1. Sr4HfO6 (R-3c): r²SCAN ΔHf -3.2 eV per atom